cubic AlInSb2 (space group F-43m); PBEsol; formation energy -0.1 eV/atom
LaYFe2O6 (space group P4/mmm); RPBE (remark: doubtful: it includes the strain energy of another functional's geometry); formation energy -2.2 eV/atom
rhombohedral As2Ga4InSb3 (space group R3m); PBEsol; formation energy -0.1 eV/atom
tetragonal AlFeLa2O6 (space group P4/mmm); PBE; formation energy -2.8 eV/atom